DFT results

Formula	Symmetry	Case	Functional	Atomic volume [Å^3/atom]
C1 In2 Te1	R3m	under biaxial strain of +1% in the (0001) plane	PET-MAD-S 1.6 (machine-learned potential)	25.2